Computed values

[MS2] Ni2NBr (P3m1): DOS within ~0.2 eV of EF = 0.970 states/eV per atom